{"compound": "beta-Ga2O3", "system": "(Be_Ga + Li_i) complex, charge +1, spin 1/2, on the Ga site with 4 O at a mean 1.84 Å, about Cs symmetry, nucleus: O with 1 Li at 1.97 Å and 2 Ga at 2.07 to 2.08 Å, with the most spin", "method": "HSE06 hybrid DFT", "local p-channel spin population (PAW-sphere projection) [electrons]": 0.681}